Calculations on MgGaP (space group P4/nmm, No. 129) with PBEsol yield a density of states within about 0.4 eV of the Fermi level of 0.328 states/eV per atom and a highest zone-centre vibration of the computed cell of 348.9 cm⁻¹.
With r2SCAN, we obtain for BaCaSn3O8 (space group Cm, No. 8) a hole mass (harmonic mean over directions) of 2.636 m_e.
With PBEsol, we obtain for Mn2FeGe (space group F-43m, No. 216) (remark: doubtful) a lowest optical phonon at the zone centre (negative if imaginary) of 232.2 cm⁻¹.
Calculations on Zr4Ta4AgAu3 (space group I4mm, No. 107) with rVV10 (remark: doubtful: it includes the strain energy of another functional's geometry) yield an energy of mixing from ZrTaAg and ZrTaAu in the P4/nmm structure of -3.373 meV/atom.